First-principles data

CrMoO6 [No. 11] by r2SCAN+U+rVV10 → volume 12 Å³ per atom
Ca4BiI5 [C2/m] by DD-RSH-CAM with spin-orbit coupling → computed excess of the least direct gap over the band gap by DD-RSH-CAM 0.08 eV
CsTh2I5 [P-1] by r2SCAN+rVV10 → density 6.27 g/cm³, energy above competing phases 45 meV/atom, cohesive energy 3.93 eV/atom
YAgO2 [No. 141] by r²SCAN → computed least direct gap 2.43 eV
Ca5Ge2Te2 [No. 64] by HSE06 → computed least direct gap 1.60 eV, computed band gap with spin-orbit coupling 1.48 eV
KTl3Zn2B4O10 [P-1] by r²SCAN → net magnetic moment 0.0 μB per atom
NiBe [No. 221] by r²SCAN → density 6.48 g/cm³, energy above competing phases -81 meV/atom, cohesive energy 4.69 eV/atom, states at Fermi level 0.53 per eV per atom [experiment: density 6.252 g/cm³ (X-ray density)]
KNaAl2Te2S2 [P-1] by r2SCAN+rVV10 → net magnetic moment 0.0 μB per atom
Gd10Lu3Sc3O24 [R3] by an estimate of Ce³⁺'s light (r2SCAN+U ΔSCF and a learned potential's force constants, scaled to measurement) → estimated energy of Ce³⁺'s 5d-4f emission 1.72 eV
Ti2PSe2 [R-3m], (0001) surface by GGA-PBEsol → surface energy 0.1 J/m²
KY2SbTe2(0001) slab [No. 164] by r2SCAN+rVV10 → surface energy 0.5 J/m²
La2Pt2O7 [No. 227] by r²SCAN → volume 13 Å³ per atom
Sc15VRu8OsPt7 [No. 8] by r²SCAN → shear modulus 71 GPa, Young's modulus 186 GPa
VCo2 [No. 136] by r²SCAN → density 8.20 g/cm³, energy above competing phases 76 meV/atom, cohesive energy 4.74 eV/atom, states at Fermi level 0.87 per eV per atom
Sc3CO2 [No. 63] by r²SCAN → density 4.16 g/cm³, energy above competing phases 289 meV/atom, cohesive energy 6.50 eV/atom, states at Fermi level 0.26 per eV per atom
CuReO4 [No. 63] by HSE06 → volume 18 Å³ per atom